Calculated properties

## Ruddlesden-Popper Ba₂ZrO₄ (I4/mmm, tetragonal), under uniaxial strain of +3% in the [001] direction, other dimensions fixed
PET-MAD-S 1.6 (machine-learned potential) results
energy relative to the unstrained cell: 8.253 meV/atom
uniaxial stress, positive in tension: 4.912 GPa

## iron tin fluoride Fe₇Sn₇F₃₄ (C2/m, monoclinic)
DFT-HSE06 results
remark: not the ground state
density: 4.413 g/cm³
mean distance to the nearest neighbour: 1.995 Å
lattice constant a: 16.10 Å
lattice constant b: 11.43 Å
lattice constant c: 7.807 Å
β of the conventional cell: 101.9 °

## cubic perovskite BaTiO₃
DFT-HSE06 results
computed band gap: 3.21 eV
lab value: band gap 3.41 eV (thermal gap from high-temperature equilibrium conductivity (above 600 C), conductivity minimum vs PO2)

## beta-brass (CuZn) (Pm3̄m, cubic), (111) biaxial strain, ε∥ = +1.5%, ε⊥ = 0
DFT-PBEsol results
mean distance to the nearest neighbour: 2.523 Å
shortest distance from Cu to its first shell of neighbours: 2.523 Å
longest distance from Cu to its first shell of neighbours: 2.557 Å